[r²SCAN] Ca₂SnGeO₆ [Fm-3m, cubic]: formation enthalpy = -2.38 eV per atom
[r²SCAN] TiVMoB₂ [Pmc2₁, orthorhombic]: formation enthalpy = -0.72 eV per atom